| formula | symmetry | system | functional | remark | result |
|---|---|---|---|---|---|
| CuO | P42/mmc | on the lattice of AgO | r²SCAN+D4 | - | density of states within about 0.2 eV of the Fermi level 0.622 states/eV per atom; mean Fermi velocity 2.716 10⁵ m/s |
| Ba2Y2AsP | Imma | - | PET-OMAD-S (machine-learned potential) | - | formation energy -0.88 eV/atom |
| LaYO3 | P3m1 | -2.25% biaxial strain in the (0001) plane, other dimensions held | PET-OMat-S (machine-learned potential) | - | energy relative to the unstrained cell 17.12 meV/atom; mean in-plane stress, positive in tension -8.399 GPa |
| SrPdCu4 | P-6m2 | - | HISS+SOC | - | computed band gap 0.00 eV |
| Cd3Ag | Cmmm | - | DFT-r2SCAN | doubtful: two programs disagree under PBEsol | lattice constant a 5.961 Å; lattice constant c 3.127 Å; mean distance to the nearest neighbour 2.980 Å |
| Y2IrSi | Amm2 | +1% uniaxial strain along [001] | r²SCAN+SOC | - | density of states within about 0.2 eV of the Fermi level 0.610 states/eV per atom; mean Fermi velocity 3.141 10⁵ m/s; energy relative to the unstrained cell 0.541 meV/atom; uniaxial stress, positive in tension 0.708 GPa |
| Cr3N2 | R-3m | -1.6% uniaxial strain along [1-100] | DFT-PBEsol | without LO-TO splitting | highest zone-center phonon frequency 659 cm-1 |
| VSi | Pnma | on the lattice of TiSi | r²SCAN-L | - | density of states within about 0.2 eV of the Fermi level 0.949 states/eV per atom |
| B2AsSb | P-4m2 | - | DFT-PBEsol | - | computed band gap 0.74 eV |
| LiVO3 | Cm | - | DFT-PBEsol | - | lowest optical phonon at the zone centre (negative if imaginary) 47.80 cm⁻¹; mean electronic relative permittivity 2.921; long-wavelength refractive index (mean over directions) 1.709 |
| MgZn3Se3Te | Amm2 | -3% biaxial strain in the (001) plane | PET-OMAD-S (machine-learned potential) | - | volume 24.1 Å³/atom |
| scheelite LuNbO4 | - | - | DFT-HSE06 | - | computed band gap 5.36 eV |
| NaCd2InSe4 | I-42m | - | DFT (LDA) | - | volume 28.2 Å³/atom |
| Mg2SnO4 | Cmc21 | - | DFT-r2SCAN | - | formation energy -2.42 eV/atom |
| Hf3Ta5V4 | I4mm | - | DFT-r2SCAN | - | computed band gap 0.00 eV |
| Mg2CdZnTe4 | I-42m | - | LC-ωPBE | - | computed smallest direct gap 6.958 eV |